an isolated pair of neutral Nb and Bi atoms, lowest electronic state found, spin-unrestricted by scalar-relativistic CCSD(T) (remark: unlike r2SCAN's) -> net number of unpaired spins (1.3 Å apart) 0.00
substrate-free Hf0.5Zr0.5O2 film with a thickness of 6 cation layers, cut parallel to the (001) plane of the polar Pca21 crystal, after uptake of 1 H2O on each of the two surfaces of a 26 Å² cell, polar axis [001], Hf and Zr occupying alternate planes, face polarity assigned from the original cut by HSE06 on r²SCAN+rVV10 geometries (remark: the same calculation in r2SCAN+rVV10 missed its lab check; the film left that phase as it relaxed, and what it became depends on the search; rough, as the bare film leaves this phase) -> energy change from the bare film (per H2O taken up, negative if favorable) -1.580 eV
gaseous PtH⁺, singlet, cation of: platinum monohydride by ωB97M-V//ωB97X-D3(BJ) (remark: spin-contaminated; the ion may have a lower form) -> electronic energy of the triplet relative to the singlet 0.29 eV
C54 TiSi2(001)/Ti-terminated TiN(111) coincidence interface containing interstitial O, one solute atom in 1.38 nm², cells matched 7:19 at the surfaces, in-plane twist 4.2°, TiN strains -3.1% and -3.6%, abc setting ordered shortest to longest by RPBE (remark: the same calculation in r2SCAN missed its lab check; an idealized interface, with no sites tried inside the TiN; the host has moments that may be an artifact; the interface was relaxed in a higher electronic state; the conductor would break within itself first) -> Rice-Wang change in the work of separation per solute atom (negative if embrittling) (solute on the TiN fracture surface) -1.82 eV
gas-phase reaction Si(CH3)3(N(CH3)2) + SiF(OH)(OSiH3)2 → Si(CH3)3(OSiF(OSiH3)2) + HN(CH3)2, second reactant: a molecular model of a silanol beside a fluoride; surface modeled: silica by transition-state theory with Eckart tunneling on PW6B95-D3(BJ)//ωB97X-D3(BJ) (remark: not checked against measurements) -> log10 of the rate constant in cm³ molecule⁻¹ s⁻¹ (100 °C, high-pressure limit) -20.7, log10 of the rate constant in cm³ molecule⁻¹ s⁻¹ (200 °C, high-pressure limit) -20.1, log10 of the rate constant in cm³ molecule⁻¹ s⁻¹ (300 °C, high-pressure limit) -19.7, log10 of the rate constant in cm³ molecule⁻¹ s⁻¹ (400 °C, high-pressure limit) -19.4
Al,Y-codoped polar orthorhombic (Pca2_1) HfO2 with Al on 6.25% and Y on 6.25% of the cation sites and compensating vacancies on 3.12% of the O sites, cell and ions relaxed to zero stress, single Hf28Al2Y2O62 SQS cell by PBEsol (remark: the polar phase is strongly distorted) -> mean static permittivity (at fixed strain) 28.3, static permittivity along the long axis a (at fixed strain) 20.4, static permittivity along b (at fixed strain) 29.4, static permittivity along the polar axis c (at fixed strain) 35.3
amorphous HfO2 with 6.7 OH per nm², reaction O-H* + Hf(MeCp)2Me2 → O-Hf(MeCp)Me2* + MeCpH (Hf(MeCp)2Me2 = dimethylbis(methylcyclopentadienyl)hafnium) at a full inhibitor layer of butanethiol (bound by BuSH + OH* → C4H9S* + H2O; 3.3 per nm²), less one molecule per cell,, 1.19 nm² cell by rev-vdW-DF2//r²SCAN+rVV10 (remark: not checked against measurements; one patch of a glass that a learned potential made) -> reaction energy (from the separated reactants to the adsorbed products) -0.85 eV
unimolecular decomposition of the isolated Co(CO)2(NO)(PH3) cation to Co(CO)2(NO) + PH3⁺ by ωB97M-V//ωB97X-D3(BJ) (remark: not checked against measurements; spin-contaminated) -> dissociation energy at 0 K 3.87 eV
clean (0001) surface of ruthenium, reaction AcOH → OAc* + H* (by O-H scission; AcOH = acetic acid), 1.01 nm² periodic slab model by optB88-vdW//r²SCAN+rVV10 (remark: r2SCAN+rVV10 missed its lab check on barriers) -> activation barrier (from the adsorbed state) 0.44 eV, transition-state energy (relative to the separated reactants) -0.51 eV
substitutional Mo at a site 3.7 Å below the Cu(110) surface by BEEF-vdW on rescaled rev-vdW-DF2 geometries (remark: the same calculation in rev-vdW-DF2 missed its lab check on pure metals) -> substitution energy (Mo taken from solid Mo, Cu returned to solid Cu) 1.76 eV
non-crystalline In–Ga–Zn oxide with [In]:[Ga]:[Zn] = 1:3:6, O vacancy (charge +1; the missing O was bonded to 1 Ga and 3 Zn; nearest metals Zn at 1.7 Å, Zn at 2.0 Å, Zn at 2.6 Å, Ga at 2.7 Å and Ga at 3.4 Å) by LAK on r²SCAN geometries (remark: not checked against measurements; a learned potential made the glass; this form is never the stable one in HSE06) -> standard deviation of the whole ESR pattern from In, Ga and H hyperfine splittings 2.6 mT, standard deviation of the whole ESR pattern from In, Ga and H hyperfine splittings (without the nucleus that adds most) 2.1 mT, participation ratio of the spin (as a share of a cell of about 150 atoms) 0.046
cubic P1 Zr1 [No. 225], J ⟂ [1-10] within the (110) surface plane, single crystal, Fuchs-Sondheimer-type diffuse surfaces with p = 0 by r²SCAN + a Boltzmann size-effect model (remark: not checked against measurements; its bulk resistivity comes from a calculation that missed its lab check) -> thin-film resistivity at 295 K (5 nm thick) 33.4 μΩ cm, thin-film resistivity at 295 K (10 nm thick) 30.5 μΩ cm, thin-film resistivity at 295 K (20 nm thick) 29.1 μΩ cm
the gas-phase reaction WF6 + SiH(OSiH3)3 → W(Si(OSiH3)3)F5 + HF, second reactant: a molecular model of a hydride; surface modeled: silica by transition-state theory with Eckart tunneling on ωB97M-V//ωB97X-D3(BJ) (remark: not checked against measurements) -> log10 of the reaction probability per collision (100 °C, high-pressure limit) -34.7, log10 of the reaction probability per collision (200 °C, high-pressure limit) -28.6, log10 of the reaction probability per collision (300 °C, high-pressure limit) -24.5, log10 of the reaction probability per collision (400 °C, high-pressure limit) -21.6
hydroxylated α-cristobalite SiO2(101) (single silanols, 4.9 OH/nm²), C atom (in C16H41N4Nb; bonded to 3 H and C; one of 9 alike) of reacted Nb(NtBu)(NEt2)3 (turned into C16H41N4Nb (with H2 from the slab, on O)), coverage = 0.61/nm2 by r²SCAN on r²SCAN+rVV10 geometries (remark: other products may be lower) -> Bader charge of C (ground state) -0.01 e, Bader charge of C (with the core hole, counting its charge) -1.12 e, adsorbate's gain of Bader electrons with the core hole (which overstates the charge transfer) 0.06, range of the initial-state C 1s shifts over the like atoms (highest less lowest) 0.77 eV
gas-phase dissociative ionization e⁻ + V(O)Me2 → V(O)Me⁺ + CH3 + 2 e⁻ by ωB97M-V//ωB97X-D3(BJ) (remark: not checked against measurements) -> thermochemical threshold energy at 0 K 10.24 eV
N on O's site in a stack of amorphous Al2O3 between TiN(001) electrodes, 2.1 Å from the electrode's outer plane at interface 1, at a site bonded to 3 Al + 1 Ti, 8.6×10¹³ per cm² by HSE06 (remark: one site in one model; includes a wider rearrangement of the stack; only its sign was checked against measurements) -> shift of the electron barrier (positive if the effective work function rises) 0.18 eV
theta-Al2O3 [No. 12], F dopant on an O site, charge 0, spin 1/2, on the O site with 3 Al at a mean 1.79 Å, about Cs symmetry, nucleus: O with 4 Al at 1.80 to 1.99 Å, 1.8 Å from the atom with the most spin, mean of 2 alike by DD-PBE0 on HSE06 geometries (remark: this charge is never the stable one) -> isotropic ¹⁷O hyperfine coupling a -64.2 MHz, axial ¹⁷O hyperfine coupling b (A∥ = a + 2b) -6.24 MHz, quadrupole coupling eQVzz/h of ¹⁷O -0.76 MHz, net spin on the atom (in its Voronoi cell) 0.051 electrons
β-Si3N4, Fe in an interstitial position, charge -2, spin 1, about Cs symmetry, nucleus: N with 4 Si at 1.80 to 1.89 Å, 2.78 Å from the atom with the most spin by PBEsol on HSE06 geometries -> isotropic ¹⁴N hyperfine coupling a -3.85 MHz, axial ¹⁴N hyperfine coupling b (A∥ = a + 2b) -0.39 MHz, net spin on the atom (in its Voronoi cell) -0.053 electrons
cubic W [No. 229], W-site Al impurity at the mixed dislocation (b = 1/2⟨111⟩, character angle 71°), b = 1/2⟨111⟩, line direction ⟨111⟩, slip plane (110), defect spacing of 8.2 Å along the line by r²SCAN on PBEsol geometries (remark: this method missed its lab check) -> binding energy to the dislocation (positive if they attract) 0.69 eV
the aqueous oxidation of the Ge-H bond of GeH(GeH3)2-H (a cluster model of germanium) by ClO⁻, 3 further explicit waters, etchant at 1 mol/L, one-step oxidation by ωB97M-V/C-PCM//B3LYP-D4 (remark: this method missed its lab check) -> Gibbs energy of the reactant complex relative to the separated reactants (25 °C) 43.1 kJ/mol, Gibbs energy of the transition state relative to the separated reactants (Ge-O forms, H-O forms, Ge-H breaks and O-Cl breaks, 25 °C) 136.4 kJ/mol, Gibbs energy of the product complex relative to the separated reactants (25 °C) -313.1 kJ/mol
non-crystalline In–Ga–Zn oxide with [In]:[Ga]:[Zn] = 2:1:2, In atom (neighbours O at 2.10, 2.10, 2.11, 2.17 and 2.32 Å; nearest metal Zn at 3.08 Å; 5.3 Å from the defect) at an O vacancy (charge +1; the missing O was bonded to 3 In; nearest metals In at 2.1 Å, In at 2.2 Å, In at 2.6 Å, In at 3.3 Å and Zn at 3.5 Å) by LAK on r²SCAN geometries (remark: not checked against measurements; a learned potential made the glass; the isotropic part lacks core polarization; this form is never the stable one in HSE06) -> isotropic ¹¹⁵In hyperfine coupling 46.5 MHz, principal ¹¹⁵In hyperfine value (smallest in size) 45.8 MHz, principal ¹¹⁵In hyperfine value (middle in size) 45.9 MHz, principal ¹¹⁵In hyperfine value (largest in size) 47.8 MHz
non-crystalline In–Ga–Zn oxide with [In]:[Ga]:[Zn] = 1:2:1, Ga atom (bonded to 5 O; 2.42 Å from the defect) at interstitial H (charge -1; as a hydroxyl; nearest metals Ga at 2.4 Å, Zn at 2.5 Å, Zn at 2.5 Å, In at 2.6 Å and Ga at 2.8 Å) by r2SCAN (remark: not checked against measurements; a learned potential made the glass; metals trap two of the electrons, and in HSE06 such forms are almost never as stable as charge +1; without the cell's charged background, about 0.2 eV higher per unit of positive charge; with the core hole its sign may differ) -> initial-state Ga 1s binding-energy shift (relative to its element's mean in the defect-free film) 0.46 eV, initial-state Ga 1s binding-energy shift (relative to the same atom without the defect) 0.32 eV
tetragonal Pt2 Si1 [No. 139], (213) facet, outer planes as cut: Si/Pt/Pt/Si at depths of 0.0/0.3/1.0/1.3 Å, axes: 4.0 × 4.0 × 6.0 Å by r²SCAN+rVV10//rev-vdW-DF2 (remark: not checked against measurements) -> surface energy (at mid-range chemical potentials) 2.02 J/m2
gas-phase dissociation tBuNHNH2 → (CH3)3CNNH2 + H, parent molecule: tert-butylhydrazine by PBE0-D3(BJ)//ωB97X-D3(BJ) (remark: not checked against measurements) -> bond dissociation energy at 0 K 3.20 eV
otherwise hydrogen-covered silicon (001)-(2×1) surface with SB steps in the rebonded configuration, reaction BCl3(g) → BCl2* + Cl* (dissociative adsorption) at two neighbouring rebonded atoms at a step's foot (bare Si and bare Si), 4.73 nm² simulation cell by r²SCAN+rVV10 (remark: this method missed its lab check on barriers; no saddle was found) -> activation barrier (from the start of the path) 0.00 eV
orthorhombic Lu1 Si1 [No. 63], Lu lattice sites left vacant at random, 6.2 defects per 100 lattice sites, i.e. 12% of the Lu sublattice, static lattice, directionally averaged by LDA + Kubo-Greenwood on PBEsol geometries (remark: not checked against measurements) -> residual resistivity 130 μΩ cm, residual resistivity per defect concentration 21 μΩ cm per % of sites
bare NiSi(010), in the setting Pnma, whose b is the shortest axis, reaction RuO4 → RuO3* + O*, 1.13 nm² cell, gas at 10 Pa by transition-state theory on r²SCAN+rVV10 (remark: this method missed its lab check on sticking probabilities; a higher saddle may lie on the way; a structure isn't fully relaxed; other bonds change too; the slab has a lower form) -> log10 of the reverse rate constant in s⁻¹ (250 °C) 0.1, log10 of the reaction probability per collision (250 °C) 0.0
4H-SiC(000-1) with single-bilayer steps and hydrogen passivation everywhere but the reaction site, reaction SiHCl(g) → SiHCl* (addition to dangling bonds; the Si atom bridges the two sites) at two neighbouring atoms of a step's edge (bare Si and bare Si), 2.62 nm² simulation cell by HSE06-D3(BJ)//r²SCAN+rVV10 (remark: not checked against measurements; a structure isn't fully relaxed; its electronic state is in doubt; one of the step's bonds has already formed) -> adsorption energy before reaction (negative if bound) -3.72 eV
gaseous Te(NMe2)2, name: bis(dimethylamido)tellurium by CCSD(T)//ωB97X-D3(BJ) (remark: not checked against measurements) -> vertical ionization energy 7.91 eV, adiabatic ionization energy 7.15 eV, adiabatic electron affinity 0.44 eV, anion vertical detachment energy 1.48 eV
Si(001)-(2×1):H surface, apart from the reacting sites, reaction Si2H6(g) → Si2H5* + H* (dissociative adsorption; Si2H5 goes to the Ge atom and H to the Si atom) at the two atoms of one dimer (bare Si and bare Ge), 2.36 nm² simulation cell by ωB97M-V//r²SCAN+rVV10 (remark: not checked against measurements) -> adsorption energy before reaction (negative if bound) -0.62 eV, reaction energy (from the separated reactants to the product) -2.44 eV
dissociative attachment of a free electron to TiOCl (gas phase, products TiO⁻ and Cl) by PBE0-D3(BJ)//ωB97X-D3(BJ) (remark: not checked against measurements) -> thermochemical threshold energy at 0 K 3.48 eV
gas-phase reaction Ta(NtBu)(NMe2)3 + H2O → Ta(NtBu)(NMe2)2(OH) + HNMe2 by transition-state theory on r²SCAN-D4//PBE0-D3(BJ) (remark: not checked against measurements; the reactants first form a complex; the barrier from the reactants' complex may be much higher) -> log10 of the rate per molecule in s⁻¹ under 100 Pa of the co-reactant (200 °C) 3.9, log10 of the rate per molecule in s⁻¹ under 100 Pa of the co-reactant (300 °C) 3.6, log10 of the rate per molecule in s⁻¹ under 100 Pa of the co-reactant (400 °C) 3.4